DFT results

Within r2SCAN meta-GGA, Sr6Ge (#65) is found to have a net magnetic moment μ of 0.30 μ_B/atom.